W (space group #229), (111) face, 3.6 Å film by r2SCAN+rVV10 → work function 4.3 eV; vs experiment: work function = 4.3 eV (single crystal, (111) face, thermionic emission)
intermetallic Fe2Ni (space group #139), (110) face, 8.8 Å film by PBE → work function 4.4 eV
PdPb4 (space group Ccce), (110) surface, 8.8 Å film by PBEsol → work function 3.9 eV
intermetallic AgAl (space group #166), (10-11) face, 10.2 Å film by PBE+D3 → work function 4.1 eV
intermetallic VMn (space group #221), (110) face, 8.0 Å film by LDA (remark: doubtful) → work function 5.1 eV
TaMoSe4 (space group Pmmn), sheet, 3 layers by LDA → work function 5.7 eV
B27 TiSi, (100) face, 9.7 Å film by PBE → work function 2.7 eV
PtPdSi2 (space group Pmn21), (100) surface, 5.3 Å film by PBE → work function 4.7 eV
WP2 (space group C2/m), (100) surface, 14.8 Å film by PBEsol → work function 4.7 eV
intermetallic RuCoCu2 (space group #156), (11-20) face, 7.7 Å film by PBEsol → work function 4.5 eV
Pt3Au2Cu (space group C2/m), (100) surface, 8.6 Å film by PBE → work function 5.3 eV
TaSSe, chlorine-for-sulfur substitution (Cl_{S}) in a sheet, 1 in 12 by PBEsol → work function 5.0 eV
molybdenum phosphide (MoP) (space group #187), (11-20) face, 6.4 Å film by PBE → work function 4.5 eV
hafnium tantalum carbide (HfTaC2) (space group #123), (110) face, 6.8 Å film by LDA → work function 3.5 eV
bcc Cr, (110) face, 10.0 Å film by PBEsol (remark: doubtful) → work function 4.9 eV; vs experiment: Cr (A2 (bcc), Im-3m): work function = 4.37 eV (photoelectric)
intermetallic Co2PdNi (space group #166), (11-20) face, 3.8 Å film by PBEsol → work function 4.6 eV